ZnAlAsS [R3m] / r²SCAN+rVV10 / calculated smallest direct gap 1.80 eV
Ga4SnSb2Te [I-42m] / HSE06 / hole Fermi surface complexity factor (HSE06) 1.6 / smallest eigenvalue of the HSE06 hole effective mass tensor 0.33 mₑ / maximum effective mass of holes over all directions with the HSE06 hybrid functional 0.33 mₑ / min[E$_{VB1}$(k) − E$_{VB2}$(k)] for the top two valence bands near the VBM (HSE06) 0.00 eV / assured hole Fermi surface complexity factor (HSE06) 1.6 / assured m*$_{DOS}$,h (HSE06) 0.46 mₑ
Cu$_2$Al$_2$Te$_3$S [C2] / r²SCAN+rVV10 / crystal density 5.04 g/cm³ / ΔE vs. competing phases 33 meV atom⁻¹ / crystal binding energy relative to isolated atoms 3.79 eV/atom
kesterite-type CuZn$_2$InS$_4$ / r²SCAN / bulk modulus B 76 GPa
N$_4$Te$_6$ [F$\bar{4}$3m], ISPIN = 1 / r²SCAN+rVV10 / crystal density 5.35 g/cm³ / crystal binding energy relative to isolated atoms 2.53 eV/atom / DOS at the Fermi level 0.528 per eV per atom
Cd(C$_4$H$_4$N$_2$)(SCN)$_2$ [P2$_1$/m] / G0W0 from r²SCAN / calculated E$_g$ (G0W0) 5.02 eV
Sc$_7$Rh$_2$Te$_2$ (scandium rhodium telluride) [Imm2] / r²SCAN / elongation of the equilibrium morphology 1.41 / flatness of the minimum-surface-energy crystal shape 1.023 / largest {hkl} Wulff area fraction 41 % / area-averaged γ of the equilibrium crystal shape (ECS) 0.96 J m⁻² / nanoparticle formation energy (size 5 nm) -0.732 eV/atom / sphericity (Wulff construction) 0.92
CdInSbTe [R3m], neutral Te vacancy, Te-rich / r²SCAN+rVV10 / formation enthalpy 2.73 eV